Relaxed structures from a DFT study of Fe on Ge's site at the 90° Shockley partial in Ge (Fd-3m)

They can include metastable forms and reference structures, such as a clean host or a free molecule. Learned potentials proposed many of the starting structures, and made any amorphous part.

The defect in the dipole's cell (FeGe575, net moment 4 μB), relaxed in r2SCAN:
576
Lattice="19.6782 -19.7375 0.0104 21.9969 19.7375 -0.0297 0 0 16.0607" pbc="T T T"
Ge 20.503 -16.856 0.016
Ge 22.784 -16.019 0.014
Ge 15.736 -13.562 0.012
Ge 22.695 -13.561 0.009
Ge 18.055 -12.736 0.014
Ge 24.974 -12.696 0.006
Ge 11.009 -10.293 0.016
Ge 18.025 -10.268 0.009
Ge 24.95 -10.254 0.003
Ge 20.348 -9.45 0.006
Ge 20.382 -6.987 0.005
Ge 27.275 -6.998 -0.006
Ge 15.737 -6.159 0
Ge 22.709 -6.166 -0.001
Ge 29.583 -6.2 0.021
Ge 8.611 -6.143 0.009
Ge 8.526 -3.668 -0.002
Ge 15.842 -3.689 0
Ge 3.821 -2.877 0.021
Ge 18.216 -2.879 -0.003
Ge 18.528 -0.426 0.006
Ge 1.124 0.415 0.032
Ge 35.525 2.822 0.005
Ge 7.672 2.914 -0.005
Ge 21.155 2.87 -0.002
Ge 14.358 3.018 0.015
Ge 30.619 3.591 0.04
Ge 23.502 3.702 -0.005
Ge 37.827 3.709 -0.003
Ge 16.661 3.764 0.002
Ge 30.65 6.094 0.014
Ge 16.719 6.2 0.005
Ge 23.609 6.164 -0.003
Ge 32.999 6.939 -0.01
Ge 19.025 7.006 -0.002
Ge 25.95 6.976 -0.002
Ge 12.158 9.449 -0.01
Ge 25.98 9.446 -0.004
Ge 19.043 9.454 0.001
Ge 14.454 10.253 0.024
Ge 21.346 10.282 -0.007
Ge 28.314 10.262 0.009
Ge 21.309 12.739 -0.009
Ge 28.288 12.74 -0.004
Ge 16.713 13.505 -0.013
Ge 23.613 13.565 -0.012
Ge 23.514 16.025 -0.014
Ge 18.88 16.835 -0.017
Ge 29.624 -3.752 0.071
Ge 3.49 -0.414 0.082
Ge 7.949 0.447 0.072
Ge 14.425 12.687 0.057
Ge 31.93 -2.986 0.182
Ge 13.927 0.64 0.273
Ge 32.487 -0.64 0.691
Ge 11.607 0.646 1.303
Ge 34.795 -0.63 1.73
Ge 11.044 2.998 1.841
Ge 12.2 -6.082 1.942
Ge 12.237 -3.577 1.874
Ge 28.808 -0.44 1.949
Ge 24.346 0.404 1.929
Ge 8.716 7.063 1.937
Ge 17.045 -16.853 2.023
Ge 19.339 -16.015 2.025
Ge 19.235 -13.557 2.018
Ge 26.124 -13.53 1.998
Ge 14.506 -12.793 2.019
Ge 21.538 -12.732 2.014
Ge 14.504 -10.296 2.01
Ge 21.505 -10.275 2.011
Ge 28.377 -10.253 1.982
Ge 16.844 -9.462 2.019
Ge 30.691 -9.501 2.004
Ge 9.839 -9.434 2.026
Ge 23.809 -9.441 2.011
Ge 30.684 -7.083 2.014
Ge 16.88 -6.982 2.02
Ge 23.839 -6.989 2.009
Ge 9.845 -6.925 2.012
Ge 19.227 -6.17 2.014
Ge 26.149 -6.173 2.001
Ge 5.026 -3.688 2.035
Ge 19.343 -3.703 2.012
Ge 26.243 -3.718 2.001
Ge 35.225 -3.018 2.02
Ge 21.697 -2.876 1.996
Ge 7.351 -2.828 2.044
Ge 14.684 -2.817 1.985
Ge 21.974 -0.42 1.984
Ge 17.496 0.423 2.036
Ge 39.365 0.419 1.989
Ge 4.262 2.885 2.015
Ge 17.72 2.881 2.014
Ge 24.66 2.86 1.989
Ge 34.172 3.533 2.001
Ge 20.042 3.705 2.008
Ge 27.052 3.653 1.986
Ge 6.508 3.766 1.98
Ge 13.273 3.894 1.998
Ge 27.127 6.134 1.994
Ge 34.161 6.055 1.993
Ge 20.145 6.163 2.006
Ge 13.299 6.298 2.013
Ge 29.49 6.926 2.037
Ge 15.608 7.033 2.014
Ge 22.464 6.995 2.003
Ge 29.507 9.43 2.014
Ge 15.608 9.461 2.027
Ge 22.496 9.458 2.004
Ge 17.9 10.28 2.009
Ge 24.817 10.283 2
Ge 17.859 12.723 2.009
Ge 24.789 12.75 2
Ge 20.146 13.555 2.002
Ge 27.111 13.581 2.003
Ge 20.04 16.005 1.992
Ge 22.32 16.847 1.992
Ge 22.013 19.309 2.003
Ge 32.969 -6.284 2.107
Ge 28.548 -2.901 2.06
Ge 15.182 -0.386 2.083
Ge 4.665 0.433 2.089
Ge 31.711 2.766 2.114
Ge 32.965 -3.861 2.183
Ge 7.081 -0.357 2.197
Ge 31.102 0.359 2.417
Ge 11.743 -0.359 3.607
Ge 35.758 0.354 3.832
Ge 11.133 -2.766 3.909
Ge 38.171 -0.438 3.938
Ge 27.664 0.39 3.927
Ge 9.887 3.85 3.861
Ge 9.872 6.273 3.921
Ge 20.512 -16.851 4.032
Ge 22.79 -16.011 4.032
Ge 15.728 -13.583 4.021
Ge 22.691 -13.56 4.023
Ge 18.048 -12.75 4.023
Ge 24.978 -12.73 4.016
Ge 11.008 -10.301 4.028
Ge 18.024 -10.283 4.02
Ge 24.94 -10.286 4.014
Ge 20.346 -9.461 4.018
Ge 27.233 -9.468 3.997
Ge 13.337 -9.427 4.009
Ge 20.381 -6.999 4.017
Ge 27.235 -7.041 4.009
Ge 13.355 -6.922 3.985
Ge 29.545 -6.31 4.016
Ge 22.701 -6.168 4.014
Ge 8.682 -6.054 4.031
Ge 15.719 -6.13 4.026
Ge 29.577 -3.905 4.02
Ge 22.805 -3.711 4.007
Ge 15.799 -3.648 4.031
Ge 8.669 -3.533 4.023
Ge 3.789 -2.888 4.033
Ge 18.197 -2.864 4.024
Ge 25.123 -2.883 4
Ge 3.471 -0.424 4.038
Ge 25.352 -0.425 3.978
Ge 1.145 0.423 4.013
Ge 20.879 0.414 4.029
Ge 28.162 2.821 4.031
Ge 35.486 2.826 3.981
Ge 14.296 2.904 3.981
Ge 21.167 2.87 4.011
Ge 7.621 3.013 4.014
Ge 16.607 3.71 4.017
Ge 23.515 3.699 3.998
Ge 37.809 3.686 3.99
Ge 16.698 6.164 4.02
Ge 23.621 6.167 4.004
Ge 32.999 6.926 4.011
Ge 19.007 6.983 4.013
Ge 25.963 6.989 3.997
Ge 12.159 7.068 4.016
Ge 19.032 9.435 4.013
Ge 12.152 9.486 4.025
Ge 25.998 9.467 4.002
Ge 14.464 10.242 4.044
Ge 21.335 10.27 4.013
Ge 28.339 10.298 4.012
Ge 21.299 12.728 4.011
Ge 28.336 12.795 4.005
Ge 16.714 13.521 4.029
Ge 23.602 13.554 4.007
Ge 23.489 16.01 4.003
Ge 18.897 16.848 4.004
Ge 36.334 -3.775 4.053
Ge 18.507 -0.41 4.083
Ge 14.038 0.443 4.063
Ge 30.608 3.58 4.147
Ge 30.644 6.085 4.08
Ge 14.445 12.663 4.081
Ge 31.8 -3.004 4.193
Ge 8.048 0.625 4.3
Ge 31.235 -0.65 4.718
Ge 10.359 0.636 5.341
Ge 28.913 -0.639 5.736
Ge 39.345 0.409 5.946
Ge 10.922 2.977 5.869
Ge 17.015 -16.864 6.034
Ge 19.319 -16.029 6.037
Ge 19.223 -13.569 6.034
Ge 26.122 -13.514 6.038
Ge 14.554 -12.74 6.028
Ge 21.528 -12.744 6.032
Ge 14.529 -10.262 6.014
Ge 21.494 -10.287 6.029
Ge 28.384 -10.262 6.001
Ge 23.797 -9.46 6.021
Ge 30.682 -9.464 6.039
Ge 9.838 -9.441 6.036
Ge 16.863 -9.446 6.025
Ge 16.896 -6.977 6.022
Ge 23.819 -7.012 6.023
Ge 9.845 -6.936 6.034
Ge 19.239 -6.167 6.024
Ge 26.124 -6.207 6.016
Ge 12.195 -6.09 6.009
Ge 26.182 -3.77 6.011
Ge 5.01 -3.711 6.029
Ge 19.352 -3.706 6.022
Ge 12.226 -3.588 5.984
Ge 28.479 -3.018 5.977
Ge 21.7 -2.874 6.02
Ge 35.164 -2.921 6.035
Ge 7.313 -2.824 6.019
Ge 34.888 -0.452 5.955
Ge 21.991 -0.421 6.03
Ge 24.324 0.423 6.01
Ge 4.269 2.898 6.028
Ge 17.707 2.872 6.027
Ge 24.636 2.877 6.018
Ge 13.233 3.737 5.997
Ge 20.039 3.696 6.018
Ge 27.004 3.702 6.011
Ge 34.314 3.666 6.026
Ge 6.519 3.79 6.042
Ge 34.231 6.143 6.014
Ge 13.267 6.183 6.006
Ge 20.143 6.158 6.019
Ge 27.107 6.168 6.015
Ge 8.731 7.043 5.956
Ge 15.572 6.988 6.03
Ge 22.467 6.983 6.015
Ge 15.59 9.428 6.049
Ge 22.496 9.446 6.016
Ge 29.497 9.456 6.028
Ge 17.891 10.246 6.023
Ge 24.818 10.267 6.014
Ge 17.861 12.689 6.023
Ge 24.785 12.734 6.011
Ge 20.14 13.555 6.018
Ge 27.104 13.561 6.012
Ge 20.04 16.012 6.021
Ge 22.324 16.851 6.016
Ge 22.032 19.318 5.984
Ge 30.674 -7.042 6.052
Ge 32.972 -6.269 6.093
Ge 14.641 -2.816 6.066
Ge 6.801 -0.386 6.129
Ge 4.498 0.43 6.069
Ge 17.327 0.427 6.094
Ge 31.99 2.803 6.136
Ge 29.464 6.969 6.051
Ge 32.951 -3.848 6.153
Ge 14.9 -0.348 6.202
Ge 32.609 0.389 6.433
Ge 10.229 -0.392 7.62
Ge 27.946 0.372 7.825
Ge 10.853 -2.804 7.916
Ge 36.032 0.379 7.93
Ge 9.889 3.836 7.91
Ge 20.502 -16.856 8.046
Ge 22.784 -16.019 8.044
Ge 15.735 -13.563 8.042
Ge 22.695 -13.561 8.039
Ge 18.054 -12.736 8.044
Ge 24.974 -12.695 8.036
Ge 11.01 -10.292 8.046
Ge 18.024 -10.269 8.039
Ge 24.949 -10.253 8.032
Ge 13.347 -9.452 8.024
Ge 20.347 -9.45 8.037
Ge 27.25 -9.434 8.008
Ge 13.381 -6.964 8
Ge 20.382 -6.987 8.038
Ge 27.272 -6.994 8.024
Ge 15.737 -6.159 8.032
Ge 22.708 -6.164 8.034
Ge 8.612 -6.144 8.039
Ge 36.288 -3.798 8.031
Ge 8.527 -3.668 8.028
Ge 15.843 -3.69 8.033
Ge 22.821 -3.703 8.033
Ge 29.594 -3.732 8.017
Ge 18.218 -2.88 8.032
Ge 25.157 -2.879 8.025
Ge 18.528 -0.427 8.039
Ge 25.53 -0.431 7.952
Ge 38.335 -0.435 7.99
Ge 20.863 0.416 8.019
Ge 28.208 2.833 7.971
Ge 35.523 2.82 8.036
Ge 7.672 2.914 8.024
Ge 21.155 2.869 8.03
Ge 14.359 3.017 8.046
Ge 23.502 3.701 8.029
Ge 37.825 3.707 8.027
Ge 16.662 3.763 8.033
Ge 30.651 6.095 8.042
Ge 16.72 6.2 8.037
Ge 23.61 6.163 8.028
Ge 9.864 6.257 7.963
Ge 33 6.94 8.019
Ge 12.162 7.031 8.008
Ge 19.025 7.005 8.029
Ge 25.951 6.976 8.03
Ge 25.981 9.446 8.028
Ge 12.155 9.451 8.016
Ge 19.044 9.453 8.034
Ge 21.347 10.281 8.024
Ge 28.314 10.262 8.039
Ge 21.309 12.738 8.024
Ge 28.288 12.74 8.026
Ge 16.707 13.506 8.021
Ge 23.614 13.565 8.021
Ge 23.515 16.024 8.021
Ge 18.868 16.833 8.029
Ge 29.575 -6.182 8.053
Ge 3.822 -2.878 8.052
Ge 3.49 -0.414 8.113
Ge 1.124 0.415 8.063
Ge 7.949 0.446 8.102
Ge 30.622 3.594 8.065
Ge 14.451 10.254 8.057
Ge 14.42 12.687 8.095
Ge 31.907 -2.987 8.189
Ge 13.928 0.639 8.304
Ge 32.476 -0.642 8.71
Ge 11.607 0.646 9.333
Ge 34.779 -0.631 9.759
Ge 12.237 -3.578 9.905
Ge 11.043 2.998 9.871
Ge 19.235 -13.557 10.048
Ge 26.122 -13.533 10.028
Ge 14.506 -12.792 10.049
Ge 21.538 -12.732 10.045
Ge 14.505 -10.295 10.04
Ge 21.507 -10.274 10.041
Ge 28.373 -10.261 10.01
Ge 16.844 -9.462 10.049
Ge 30.683 -9.502 10.029
Ge 23.81 -9.439 10.042
Ge 23.848 -6.986 10.04
Ge 9.845 -6.925 10.042
Ge 19.228 -6.17 10.047
Ge 26.161 -6.165 10.038
Ge 12.2 -6.082 9.973
Ge 26.293 -3.709 10.029
Ge 21.697 -2.878 10.041
Ge 14.684 -2.817 10.017
Ge 21.978 -0.422 10.018
Ge 28.804 -0.427 9.951
Ge 24.351 0.403 9.965
Ge 39.363 0.42 10.019
Ge 4.262 2.883 10.045
Ge 17.72 2.88 10.045
Ge 24.663 2.858 10.022
Ge 34.173 3.537 10.03
Ge 27.057 3.645 10.016
Ge 20.043 3.704 10.04
Ge 6.507 3.763 10.009
Ge 13.272 3.896 10.027
Ge 27.129 6.128 10.026
Ge 34.161 6.058 10.022
Ge 20.145 6.162 10.037
Ge 13.297 6.301 10.041
Ge 15.607 7.034 10.045
Ge 22.465 6.994 10.034
Ge 8.714 7.058 9.965
Ge 29.507 9.428 10.044
Ge 22.497 9.456 10.035
Ge 17.898 10.28 10.04
Ge 24.818 10.281 10.033
Ge 17.856 12.724 10.041
Ge 24.791 12.748 10.032
Ge 20.144 13.554 10.033
Ge 27.112 13.581 10.034
Ge 20.039 16.004 10.027
Ge 22.319 16.847 10.025
Ge 22.011 19.309 10.034
Ge 17.045 -16.853 10.053
Ge 19.339 -16.014 10.055
Ge 9.839 -9.435 10.056
Ge 30.654 -7.083 10.056
Ge 16.881 -6.982 10.052
Ge 32.943 -6.289 10.14
Ge 5.029 -3.688 10.065
Ge 19.343 -3.703 10.051
Ge 35.164 -3.025 10.064
Ge 28.619 -2.883 10.052
Ge 7.353 -2.828 10.074
Ge 15.182 -0.386 10.115
Ge 4.666 0.432 10.119
Ge 17.497 0.423 10.068
Ge 31.715 2.772 10.14
Ge 29.491 6.923 10.067
Ge 15.606 9.461 10.058
Ge 32.87 -3.868 10.232
Ge 7.081 -0.357 10.227
Ge 31.091 0.371 10.433
Ge 11.743 -0.358 11.638
Ge 11.132 -2.766 11.94
Ge 35.752 0.356 11.858
Ge 9.887 3.85 11.892
Ge 24.975 -12.737 12.046
Ge 24.936 -10.295 12.043
Ge 20.348 -9.46 12.049
Ge 27.229 -9.485 12.026
Ge 13.337 -9.427 12.039
Ge 27.249 -7.062 12.035
Ge 20.386 -6.998 12.047
Ge 13.354 -6.922 12.016
Ge 22.708 -6.167 12.045
Fe 29.506 -3.898 12.004
Ge 22.835 -3.711 12.042
Ge 25.169 -2.895 12.034
Ge 25.363 -0.435 12.011
Ge 38.166 -0.435 11.968
Ge 1.145 0.423 12.042
Ge 27.676 0.372 11.953
Ge 35.485 2.828 12.011
Ge 14.294 2.906 12.011
Ge 21.169 2.87 12.042
Ge 7.62 3.013 12.044
Ge 16.607 3.71 12.047
Ge 23.518 3.698 12.03
Ge 37.808 3.686 12.02
Ge 23.622 6.166 12.035
Ge 9.871 6.273 11.95
Ge 32.999 6.927 12.041
Ge 19.007 6.983 12.042
Ge 25.967 6.981 12.03
Ge 12.157 7.07 12.044
Ge 19.033 9.435 12.042
Ge 26 9.462 12.034
Ge 21.336 10.27 12.042
Ge 28.339 10.296 12.043
Ge 21.3 12.727 12.04
Ge 28.336 12.793 12.036
Ge 23.603 13.554 12.036
Ge 23.495 16.01 12.031
Ge 18.881 16.849 12.029
Ge 20.51 -16.852 12.062
Ge 22.789 -16.014 12.062
Ge 15.728 -13.581 12.051
Ge 22.688 -13.564 12.053
Ge 18.049 -12.75 12.053
Ge 11.008 -10.301 12.058
Ge 18.025 -10.282 12.051
Ge 29.536 -6.26 12.057
Ge 8.682 -6.055 12.061
Ge 15.718 -6.13 12.056
Ge 36.31 -3.776 12.078
Ge 15.797 -3.648 12.063
Ge 8.669 -3.534 12.054
Ge 3.793 -2.888 12.062
Ge 18.194 -2.864 12.058
Ge 3.472 -0.424 12.068
Ge 18.508 -0.411 12.115
Ge 14.037 0.444 12.093
Ge 20.882 0.414 12.06
Ge 28.168 2.808 12.064
Ge 30.645 6.083 12.11
Ge 16.697 6.164 12.05
Ge 12.145 9.49 12.051
Ge 14.458 10.245 12.073
Ge 14.435 12.667 12.109
Ge 16.706 13.519 12.059
Ge 30.61 3.577 12.177
Ge 31.696 -2.991 12.274
Ge 8.049 0.625 12.33
Ge 31.235 -0.611 12.749
Ge 10.359 0.637 13.372
Ge 28.929 -0.648 13.77
Ge 10.921 2.978 13.9
Ge 14.53 -10.261 14.044
Ge 28.383 -10.268 14.03
Ge 26.137 -6.216 14.038
Ge 12.194 -6.09 14.04
Ge 26.27 -3.783 14.027
Ge 12.223 -3.588 14.015
Ge 28.614 -3.056 14.046
Ge 21.709 -2.876 14.045
Ge 7.314 -2.824 14.05
Ge 34.889 -0.446 13.986
Ge 24.329 0.42 14.037
Ge 39.345 0.411 13.973
Ge 24.639 2.874 14.048
Ge 13.232 3.74 14.027
Ge 20.039 3.697 14.047
Ge 27.01 3.687 14.046
Ge 34.231 6.145 14.045
Ge 13.265 6.186 14.035
Ge 20.142 6.159 14.049
Ge 27.111 6.158 14.049
Ge 8.731 7.039 13.987
Ge 22.467 6.984 14.044
Ge 22.496 9.446 14.046
Ge 24.818 10.267 14.043
Ge 17.862 12.688 14.049
Ge 24.785 12.734 14.04
Ge 20.14 13.555 14.045
Ge 27.104 13.561 14.042
Ge 20.043 16.013 14.039
Ge 22.327 16.852 14.038
Ge 22.032 19.319 14.013
Ge 17.015 -16.863 14.064
Ge 19.319 -16.029 14.067
Ge 19.224 -13.568 14.065
Ge 26.122 -13.516 14.069
Ge 14.554 -12.739 14.058
Ge 21.529 -12.744 14.063
Ge 21.495 -10.286 14.06
Ge 23.8 -9.461 14.051
Ge 30.682 -9.472 14.073
Ge 9.838 -9.442 14.067
Ge 16.864 -9.446 14.055
Ge 30.662 -7.052 14.067
Ge 16.897 -6.977 14.051
Ge 23.827 -7.013 14.052
Ge 9.844 -6.937 14.065
Ge 32.959 -6.272 14.122
Ge 19.24 -6.167 14.053
Ge 5.011 -3.711 14.059
Ge 19.357 -3.706 14.05
Ge 35.148 -2.915 14.058
Ge 14.638 -2.815 14.096
Ge 21.995 -0.423 14.06
Ge 4.498 0.43 14.099
Ge 17.326 0.428 14.123
Ge 4.268 2.897 14.059
Ge 17.707 2.873 14.057
Ge 34.315 3.669 14.057
Ge 6.519 3.788 14.073
Ge 15.571 6.989 14.059
Ge 29.465 6.966 14.083
Ge 15.588 9.429 14.076
Ge 29.497 9.454 14.059
Ge 17.89 10.246 14.051
Ge 32.923 -3.848 14.186
Ge 6.801 -0.386 14.16
Ge 14.899 -0.347 14.232
Ge 31.99 2.809 14.171
Ge 32.618 0.399 14.477
Ge 10.228 -0.391 15.651
Ge 10.851 -2.804 15.946
Ge 27.949 0.35 15.868
Ge 9.889 3.837 15.942
Ge 27.251 -9.438 16.039
Ge 13.381 -6.964 16.03
Ge 36.305 -3.798 16.043
Ge 22.836 -3.706 16.049
Ge 25.182 -2.884 16.031
Ge 25.531 -0.434 15.981
Ge 38.34 -0.435 16.018
Ge 20.862 0.417 16.045
Ge 36.039 0.383 15.96
Ge 28.209 2.819 16.015
Ge 9.865 6.258 15.996
Ge 12.164 7.029 16.041
Ge 13.347 -9.453 16.054
